compound  space group  system  theory  remark  result
orthorhombic HfTiSi  Fmmm, No. 69  -  r²SCAN  -  e-ph coupling constant 0.266; electronic mean free path ℓ at 300 K 9.495 nm
hexagonal Ba2CuAu  P63/mmc, No. 194  -  vdW-DF3-opt1  -  volume 35.9 Å³/atom
rhombohedral ordered TiNb0.5Ta1.5N3  R3, No. 146  -  r2SCAN+SOC  -  density of states within about 0.4 eV of the Fermi energy 0.390 states/eV per atom
monoclinic ordered Mg0.4Cd0.2Hg0.2Zn0.2Te  Cm, No. 8  -  GGA-PBEsol  without LO-TO splitting  maximum zone-center phonon frequency (no LO-TO splitting) 261 1/cm
L21 NbCo2Al  -  +1.6% isotropic strain within the (001) plane  r²SCAN  without LO-TO splitting  maximum zone-center phonon frequency (no LO-TO splitting) 329 1/cm
Fe5Ga  Cmmm  -1.6% biaxial strain in the (001) plane  r2SCAN+rVV10  -  magnetization M 2.18 μB/atom
tetragonal ordered In0.25Al0.5Ga0.25Sb  I-4, No. 82  -  LDA  -  Vickers hardness HV from an empirical formula 4.416 GPa; polycrystalline longitudinal elastic wave velocity vl 4.291 km s⁻¹; polycrystalline shear wave velocity 2.401 km s⁻¹; elastic Debye temperature θD 257.0 K
tetragonal Sc2HfIn3  P4/mmm, No. 123  -  AM05+SOC  -  density of states within about 0.4 eV of the Fermi energy 0.860 states/eV per atom
rhombohedral Na2HfSO6  R-3, No. 148  -  r²SCAN  -  lowest optical phonon frequency at Γ (imaginary shown as negative) 61.58 1/cm
tetragonal CdGa2  I41/amd, No. 141  -  vdW-DF-cx  -  computed bandgap energy 0.00 eV
monoclinic Na2YBiO4  P2/m, No. 10  -  r2SCAN+D3(BJ)-ATM  -  formation enthalpy -2.26 eV atom⁻¹
rhombohedral YCrF6  R-3, No. 148  -1.5% isotropic strain within the (0001) plane  r2SCAN+rVV10  -  volume 15.9 Å³/atom
trigonal Rh3Hg2Sb  P-3m1, No. 164  -  r2SCAN+D3(BJ)-ATM+SOC  -  formation enthalpy -0.12 eV atom⁻¹
orthorhombic HfZr2Rh6Ga3  Immm, No. 71  -  SevenNet-0 (machine-learned potential)  without LO-TO splitting  maximum zone-center phonon frequency (no LO-TO splitting) 182 1/cm
cubic MoO2  Fm-3m, No. 225  -  r²SCAN  -  largest on-site spin moment 1.458 μB
ZrNbAlC  P-6m2  -  HSE  without LO-TO splitting  maximum zone-center phonon frequency (no LO-TO splitting) 622 1/cm